DFT results

2H-AlN, Sc_Al–B_Al, charge -1, spin 1/2, about C1 symmetry, nucleus: Al with 4 N at 1.82 to 1.90 Å, 3.25 Å from the atom with the most spin
functional: DD-PBE0 on HSE06 geometries
remark: the isotropic part lacks core polarization
isotropic ²⁷Al hyperfine coupling a: 55.4 MHz
axial ²⁷Al hyperfine coupling b (A∥ = a + 2b): 2.03 MHz